Relaxed structures from a DFT study of these cases:
- a Si dangling bond (backed by three Si) with added Br near the interface of SiO2 on Si0.75Ge0.25(001) strained to Si
- a Si dangling bond (backed by three Si) near the interface of SiO2 on Si0.75Ge0.25(001) strained to Si

They can include metastable forms and reference structures, such as a clean host or a free molecule. Learned potentials proposed many of the starting structures, and made any amorphous part.

A periodic cell (BrGe20H5O69Si113), relaxed in r2SCAN:
208
Lattice="10.8886 0 0 0 10.8886 0 0.5327 0.1803 30.2467" pbc="T T T"
O 2.835 8.185 0.138
O 8.346 2.697 0.226
Si 4.431 4.126 0.618
Si 1.673 7.086 0.575
Si 3.958 9.311 0.607
Si 7.252 1.564 0.731
Si 1.349 1.345 0.756
Si 9.47 3.748 0.827
Si 7.559 7.487 0.949
Si 9.27 9.202 0.901
Si 2.829 5.411 1.838
Si 2.868 0.042 1.978
Si 5.714 2.787 2.043
Si 8.373 5.506 1.97
Si 0.184 8.198 2.023
Si 5.584 8.227 1.997
Si 8.28 0.017 2.154
Si 10.919 2.586 2.217
Si 4.248 1.419 3.329
Si 1.509 4.07 3.317
Si 4.208 6.774 3.278
Si 7.028 4.156 3.405
Si 9.734 6.81 3.393
Si 1.531 9.567 3.379
Si 6.854 9.581 3.452
Si 9.602 1.302 3.583
Si 2.891 2.767 4.71
Ge 5.552 5.448 4.749
Si 2.903 8.177 4.691
Si 8.315 8.196 4.72
Ge 5.519 0.052 4.827
Si 8.316 2.783 4.83
Ge 0.163 5.411 4.78
Ge 0.141 10.822 4.854
Ge 1.537 1.403 6.158
Ge 6.942 1.427 6.216
Si 4.205 4.081 6.163
Si 9.682 4.076 6.211
Ge 1.553 6.84 6.151
Ge 6.96 6.845 6.153
Si 4.177 9.511 6.17
Si 9.628 9.479 6.205
Si 8.316 5.443 7.542
Si 5.566 8.199 7.545
Si 2.853 10.88 7.549
Si 0.145 2.728 7.573
Si 5.553 2.769 7.576
Si 2.887 5.449 7.553
Si 11.017 8.156 7.55
Si 8.311 10.89 7.563
Si 4.192 1.386 8.89
Si 9.655 1.374 8.932
Si 1.531 4.073 8.908
Si 6.96 4.094 8.918
Si 4.221 6.835 8.923
Si 9.663 6.798 8.902
Si 1.488 9.52 8.904
Si 6.934 9.539 8.912
Si 8.307 8.167 10.24
Si 2.891 2.742 10.29
Si 8.311 2.75 10.303
Ge 5.583 5.445 10.31
Ge 11.014 5.403 10.284
Si 2.861 8.203 10.286
Ge 5.534 10.912 10.281
Ge 11.005 10.862 10.314
Ge 1.542 1.374 11.697
Ge 6.9 1.419 11.712
Si 4.229 4.071 11.71
Si 9.666 4.065 11.718
Ge 1.523 6.793 11.683
Ge 6.987 6.835 11.714
Si 9.605 9.476 11.664
Si 4.175 9.569 11.694
Si 10.943 8.1 13.018
Si 5.563 8.237 13.011
Si 8.227 10.825 12.998
Si 11.045 2.718 13.064
Si 2.917 5.433 13.081
Si 8.343 5.431 13.11
Si 2.867 10.904 13.147
Si 5.546 2.782 13.174
Si 9.607 1.288 14.261
Si 1.425 9.427 14.322
Si 1.56 4.057 14.421
Si 4.273 6.886 14.383
Si 6.884 9.529 14.441
Si 6.985 4.134 14.516
Si 9.654 6.798 14.513
Si 4.193 1.419 14.57
Si 10.903 10.75 15.589
Si 8.38 2.649 15.716
Si 2.806 8.155 15.708
Ge 11.094 5.407 15.833
Si 8.279 8.221 15.813
Ge 5.775 5.739 15.851
Ge 5.582 10.915 15.918
Si 3.034 2.973 15.952
O 1.087 0.901 16.271
Si 10.084 3.61 16.999
Si 4.213 4.602 17.092
Si 1.818 6.573 17.133
Si 3.954 9.609 17.1
Si 9.428 9.758 17.106
Si 7.302 1.158 17.163
Si 0.822 1.997 17.437
O 2.329 2.617 17.453
Ge 6.94 7.181 17.503
O 3.032 5.606 17.659
O 8.374 10.903 17.661
H 3.024 10.533 17.807
O 5.019 3.978 18.36
H 9.656 3.97 18.363
O 1.11 7.217 18.45
O 9.998 8.966 18.428
O 6.803 2.007 18.463
Si 5.331 8.556 18.614
O 0.33 1.164 18.736
Si 6.319 3.404 19.121
O 7.546 4.473 19.161
O 9.592 6.412 19.184
Si 10.632 7.668 19.176
Si 8.009 6.029 19.377
O 5.919 9.851 19.458
O 4.747 7.521 19.757
Si 10.921 1.215 20.321
O 5.839 3.104 20.618
O 9.327 1.152 20.658
O 11.029 8.128 20.674
O 0.661 2.595 20.845
O 4.643 0.783 21.039
O 7.74 6.352 20.959
Si 5.63 10.399 20.961
O 0.704 10.769 20.964
O 3.246 2.96 21.233
Si 4.551 7.653 21.367
Si 4.706 2.343 21.475
O 1.566 4.959 21.579
Si 10.934 9.438 21.619
O 7.038 10.878 21.563
O 3.026 7.251 21.718
Si 8.593 0.261 21.811
Si 1.76 3.34 21.757
O 4.928 9.181 21.781
O 9.358 9.725 21.884
O 5.503 6.644 22.188
Si 7.012 6.111 22.393
Si 2.302 6.049 22.523
O 7.01 4.547 22.837
O 5.2 2.545 23.007
O 0.798 9.157 23.011
O 8.735 1.04 23.211
O 1.47 2.82 23.257
O 3.423 5.187 23.315
O 1.302 6.662 23.627
O 7.686 6.97 23.587
Si 6.213 3.522 23.819
H 1.953 3.187 24.004
Si 0.653 8.039 24.166
O 10.001 7.75 24.463
Si 8.081 1.219 24.67
O 7.212 2.587 24.677
Si 3.901 5.107 24.848
O 5.36 4.423 24.861
Si 8.562 7.237 24.921
O 7.152 10.804 25.005
O 2.794 4.144 25.549
O 3.958 6.599 25.457
O 1.354 8.565 25.502
O 9.311 1.377 25.707
O 8.704 5.845 25.751
O 7.93 8.411 25.852
O 5.409 8.823 25.871
Si 6.835 9.595 26.048
H 2.771 10.592 26.055
O 0.76 2.656 26.316
Si 4.507 7.651 26.563
Si 2.119 9.415 26.642
Si 10.162 2.194 26.807
Si 2.008 3.547 26.829
O 9.375 3.573 27.129
Si 8.932 5.131 27.189
O 3.249 8.403 27.257
O 6.866 10.303 27.51
O 5.133 4.144 27.615
O 5.354 6.762 27.62
O 3.006 2.593 27.666
O 1.575 4.802 27.744
O 1.055 9.905 27.76
O 5.301 1.453 27.964
O 7.516 5.135 27.954
O 10.114 5.963 27.959
O 10.356 1.176 28.057
Si 4.489 2.808 28.268
Si 5.959 5.399 28.252
Si 6.135 0.258 28.678
Si 0.557 5.514 28.773
Si 11.104 10.821 28.795
Br 7.775 7.902 29.016
O 1.359 6.723 29.505
O 5.125 10.185 29.511
O 10.05 9.88 29.588
O 7.215 0.948 29.666
O 1.205 0.502 29.926
O 4.466 3.095 29.862
O 10.969 4.417 29.856
O 5.73 5.381 29.87
H 2.424 2.645 30.235

A periodic cell (BrGe20H5O69Si113), relaxed in HSE06:
208
Lattice="10.8886 0 0 0 10.8886 0 0.5327 0.1803 30.2467" pbc="T T T"
H 1.918 2.446 0.013
O 2.836 8.182 0.164
O 8.336 2.703 0.254
Si 4.435 4.132 0.625
Si 1.677 7.082 0.592
Si 3.955 9.31 0.629
Si 7.248 1.564 0.749
Si 1.343 1.335 0.767
Si 9.461 3.751 0.849
Si 9.272 9.203 0.917
Si 7.561 7.49 0.977
Si 2.839 5.415 1.852
Si 2.855 0.032 1.993
Si 8.366 5.506 1.994
Si 0.182 8.191 2.035
Si 5.582 8.229 2.013
Si 5.704 2.783 2.052
Si 8.281 0.018 2.165
Si 10.92 2.585 2.224
Si 4.238 1.417 3.334
Si 1.512 4.07 3.32
Si 4.207 6.777 3.291
Si 7.018 4.152 3.414
Si 9.73 6.809 3.403
Si 1.525 9.559 3.392
Si 6.854 9.582 3.459
Si 9.601 1.305 3.591
Si 2.888 2.766 4.714
Si 2.901 8.175 4.7
Si 8.312 8.198 4.722
Ge 5.513 0.053 4.83
Si 8.312 2.784 4.832
Ge 0.163 5.408 4.783
Ge 5.547 5.447 4.757
Ge 0.136 10.82 4.86
Ge 1.532 1.403 6.161
Ge 6.937 1.428 6.217
Si 4.199 4.08 6.168
Si 9.678 4.076 6.211
Ge 1.55 6.838 6.155
Ge 6.957 6.846 6.155
Si 4.173 9.511 6.173
Si 9.621 9.479 6.209
Si 8.313 5.442 7.54
Si 5.561 8.201 7.545
Si 11.011 8.155 7.548
Si 2.85 10.879 7.548
Si 0.139 2.729 7.573
Si 5.547 2.77 7.575
Si 2.883 5.448 7.556
Si 8.305 10.89 7.562
Si 4.187 1.387 8.885
Si 9.647 1.375 8.927
Si 1.525 4.072 8.904
Si 6.956 4.094 8.912
Si 4.214 6.837 8.919
Si 9.657 6.8 8.897
Si 1.482 9.519 8.897
Si 6.929 9.54 8.908
Si 8.302 8.168 10.231
Si 2.886 2.742 10.28
Si 8.304 2.75 10.296
Ge 5.579 5.445 10.3
Ge 11.009 5.406 10.276
Si 2.854 8.204 10.278
Ge 5.529 10.914 10.275
Ge 10.999 10.862 10.304
Ge 1.537 1.373 11.685
Ge 6.894 1.421 11.707
Si 4.222 4.071 11.697
Si 9.658 4.066 11.705
Ge 1.517 6.795 11.678
Ge 6.98 6.838 11.704
Si 9.598 9.476 11.652
Si 4.165 9.571 11.683
Si 11.036 2.719 13.044
Si 10.935 8.106 13.009
Si 5.551 8.239 12.995
Si 8.223 10.822 12.986
Si 2.914 5.431 13.067
Si 8.336 5.431 13.095
Si 2.86 10.903 13.135
Si 5.535 2.784 13.162
Si 9.606 1.289 14.241
Si 1.419 9.432 14.312
Si 1.552 4.056 14.398
Si 4.265 6.888 14.366
Si 6.873 9.528 14.422
Si 6.975 4.136 14.497
Si 9.641 6.803 14.493
Si 4.181 1.42 14.556
Si 10.892 10.753 15.574
Si 8.371 2.649 15.684
Si 2.802 8.155 15.692
Ge 11.086 5.41 15.798
Ge 5.768 5.744 15.832
Si 8.257 8.216 15.794
Si 3.016 2.972 15.932
Ge 5.573 10.914 15.898
O 1.065 0.888 16.287
Si 10.071 3.617 16.96
Si 7.296 1.163 17.134
Si 4.2 4.601 17.065
Si 1.808 6.57 17.107
Si 3.951 9.607 17.085
Si 9.407 9.754 17.073
Si 0.804 2.008 17.426
O 2.309 2.623 17.427
Ge 6.928 7.178 17.497
O 3.021 5.604 17.63
O 8.364 10.905 17.626
H 3.019 10.531 17.785
O 5.015 3.979 18.326
H 9.63 3.993 18.314
O 6.8 2.02 18.428
O 1.09 7.21 18.416
O 9.984 8.956 18.383
Si 5.321 8.559 18.611
O 11.198 1.217 18.745
Si 6.307 3.407 19.095
O 7.533 4.475 19.149
Si 10.621 7.672 19.146
O 9.58 6.419 19.178
Si 8.003 6.025 19.373
O 5.904 9.854 19.451
O 4.742 7.531 19.759
Si 10.908 1.244 20.328
O 5.815 3.102 20.585
O 11.031 8.153 20.631
O 9.318 1.178 20.676
O 0.649 2.613 20.87
O 0.691 10.789 20.948
O 4.631 0.785 21.025
O 7.739 6.337 20.955
Si 5.621 10.405 20.951
O 3.234 2.962 21.237
Si 4.555 7.663 21.367
Si 4.695 2.344 21.457
O 7.03 10.886 21.545
O 1.566 4.967 21.607
Si 10.924 9.451 21.586
O 3.037 7.252 21.722
Si 8.583 0.262 21.803
Si 1.756 3.349 21.775
O 4.921 9.193 21.776
O 9.347 9.727 21.84
O 5.52 6.672 22.189
Si 7.018 6.115 22.394
Si 2.305 6.064 22.537
O 6.99 4.555 22.841
O 5.202 2.541 22.982
O 0.776 9.169 22.98
O 8.726 0.999 23.222
O 1.476 2.824 23.271
O 3.421 5.207 23.333
O 1.307 6.695 23.63
O 7.713 6.96 23.584
Si 6.202 3.513 23.808
H 1.944 3.202 24.019
Si 0.652 8.073 24.155
O 10.007 7.778 24.478
Si 8.075 1.212 24.675
O 7.206 2.576 24.653
O 5.339 4.387 24.863
Si 3.898 5.102 24.863
Si 8.574 7.244 24.923
O 7.147 10.809 25.041
O 3.984 6.585 25.479
O 1.363 8.629 25.471
O 2.774 4.159 25.559
O 9.308 1.395 25.702
O 8.732 5.858 25.755
O 7.92 8.409 25.85
O 5.406 8.821 25.9
Si 6.831 9.592 26.071
H 2.796 10.616 26.099
O 0.762 2.652 26.339
Si 4.505 7.647 26.584
Si 2.122 9.433 26.646
Si 10.157 2.195 26.811
Si 2.008 3.547 26.842
O 9.378 3.578 27.131
Si 8.945 5.138 27.189
O 3.231 8.393 27.249
O 6.857 10.292 27.537
O 5.159 4.144 27.629
O 3.027 2.6 27.658
O 5.344 6.766 27.654
O 1.574 4.784 27.776
O 1.05 9.907 27.763
O 7.524 5.157 27.943
O 5.308 1.456 27.994
O 10.126 5.959 27.967
O 10.34 1.163 28.05
Si 4.5 2.817 28.276
Si 5.972 5.405 28.266
Si 6.134 0.256 28.702
Si 0.558 5.509 28.794
Si 11.096 10.819 28.797
Br 7.784 7.889 29.049
O 1.368 6.71 29.527
O 5.125 10.193 29.542
O 10.057 9.875 29.605
O 7.214 0.945 29.688
O 1.191 0.518 29.921
O 4.449 3.119 29.865
O 10.954 4.429 29.881
O 5.754 5.372 29.882
